| Compound | Case | Method | Remark | Result |
|---|---|---|---|---|
| amorphous Si$_3$N$_4$ surface terminated with 4.3 NH$_2$ and 4.3 NH per nm² | etch step (*N)2SiF2 + HF(g) + HF(g) → (*N)SiF3 + *NH + HF(g) (HF breaking the Si-N back bond, with a second HF as the proton's relay; once the site has reacted with 1 HF), at the Si that starts bonded to F at 1.59, F at 1.60, N at 1.71 and N at 1.73 Å, whose 1.71 Å bond breaks, 1.16 nm² cell | transition-state theory on HSE06-D3(BJ)//r²SCAN+rVV10 | r2SCAN+rVV10 missed its lab check on barriers; a higher saddle may lie on the way; a proton is already shared or passed in the adsorbed state; its edge-sharing tetrahedra may be unusually reactive; one patch of a glass that a learned potential made; one site of one small amorphous model; the surface is metastable, as it has a lower form | log10 of the rate constant in s⁻¹ for reaction from the adsorbed state at 25 °C -7.7; log10 of the rate constant in s⁻¹ for reaction from the adsorbed state at 250 °C 1.0; log10 of the rate constant in s⁻¹ for reaction from the adsorbed state at 600 °C 5.7 |
| 2×1-reconstructed Si(001), otherwise H-terminated | reaction GeH3CH3(g) → GeH2CH3* + H* (dissociative adsorption) at neighbouring atoms of two dimers in one row (bare Si and bare Si), 2.36 nm² cell | transition-state theory on r²SCAN+rVV10 | this method missed its lab check on barriers | log10 of the rate constant in s⁻¹ from the adsorbed state at 800 °C 11.7; log10 of the rate constant in s⁻¹ from the adsorbed state at 1000 °C 11.7 |